CrFe₃Ge₈ (space group C222, no. 21) by PBEsol (remark: doubtful: it includes the strain energy of another functional's geometry) => energy of formation -0.12 eV/atom
In₂O₂BrI (space group P4mm, no. 99) by PBE+D3 => energy of formation -1.18 eV/atom
Sc2TlPAs2 (space group P-6m2) by SevenNet-l3i5 (machine-learned potential) => energy of formation -0.49 eV/atom
Eu₇TaSi₄ (space group Pmn2₁, no. 31) by PBE+U => energy of formation -0.29 eV/atom
HfZr₂VO₈ (space group Amm2, no. 38) by WC (remark: doubtful: it includes the strain energy of another functional's geometry) => energy of formation -3.25 eV/atom
Al₄NAsSb₂ (space group R3m, no. 160) by PBE (remark: doubtful: it includes the strain energy of another functional's geometry) => energy of formation -0.11 eV/atom
Pt₂SSe₃ (space group Pm, no. 6), Pm site ordering, fraction of unlike pairs = 33% by rev-vdW-DF2 => energy of formation -0.39 eV/atom
SnSiO₄ (space group Cmmm, no. 65) by r2SCAN => energy of formation -2.27 eV/atom